First-principles data

Formula  Symmetry  Functional  Result
ordered Sn0.5Ge0.5  F-43m  GFN1-xTB (tight binding)  shear modulus (VRH average) 22.67 GPa; Young's modulus (Voigt–Reuss–Hill average) 60.93 GPa; energy per atom referenced to the P3m1 structure -53.09 meV atom⁻¹; Voigt-Reuss-Hill Poisson ratio ν_VRH 0.344; empirically estimated Vickers hardness 3.423 GPa; longitudinal acoustic velocity (polycrystalline average) 4.117 km s⁻¹
CdHg4Se5  Imm2  SevenNet-l3i5 (machine-learned potential)  shear modulus (VRH average) 12.67 GPa; Young's modulus (Voigt–Reuss–Hill average) 34.66 GPa; Voigt-Reuss-Hill Poisson ratio ν_VRH 0.367; longitudinal acoustic velocity (polycrystalline average) 2.922 km s⁻¹; polycrystalline shear wave velocity 1.338 km s⁻¹; θD from the mean sound velocity 143.3 K